Simulation summary

Q: What does LDA give for phosphorus-site germanium (site 2 of 3) in Al4P3As (space group R3m, No. 160) (1 of 12 replaced) (remark: doubtful: the moment doesn't fit the electron count, so bands are partly filled on this k-mesh)?
A: The net spin magnetisation per cell is 0.556 μB and the maximum local spin moment is 0.228 μB.